Simulation summary

We ran DFT (PBEsol) on SrScIr4 in F-43m and found that its cell parameter a is 7.489 Å, its volumetric mass density is 14.25 g cm⁻³, its mean nearest-neighbor separation is 2.796 Å, its minimum first-shell distance around Sr is 3.106 Å and its distance from strontium to the furthest atom in its first coordination sphere is 3.243 Å.
We ran DFT (PBE) on PbSi4CGe4 in R3m, no. 160 (at a pressure of 2 GPa) and found that its N(E) within ~0.2 eV of EF is 0.234 states/eV per atom.
When ordered Ge0.625Si0.375 in P3m1, no. 156 is calculated with TPSS, the V/N is 22.3 Å3/atom.
When Rb2PtSi2 in P-3m1, no. 164 is calculated with PET-OMat-S (machine-learned potential), the c11 is 13.95 GPa, the c12 is 14.33 GPa, the c13 is 0.45 GPa, the c33 is 203.3 GPa and the c44 is -0.58 GPa.
We ran DFT (PBEsol) on YAlO3 in Imma (+1.5% uniaxial strain along [001], other dimensions held) and found that its me* is 0.80 mₑ.
When W2MoO9 in Cmmm, no. 65 (uniaxial [100] strain of +2%) is calculated with DFT (PBE), the cell parameter a is 7.609 Å, the b lattice parameter is 12.83 Å, the cell length c is 3.826 Å, the volumetric mass density is 5.402 g cm⁻³, the mean nearest-neighbor separation is 1.920 Å and the minimum first-shell distance around Mo is 1.913 Å.
When La2PtCdGe2 in P-6m2 is calculated with PET-OMAD-S (machine-learned potential), the formation energy from the elements is -0.88 eV atom⁻¹.
We ran r2SCAN+rVV10 on InNbP2I2 in P2/m (at 4.5 GPa) and found that its N(E) within ~0.2 eV of EF is 0.434 states/eV per atom.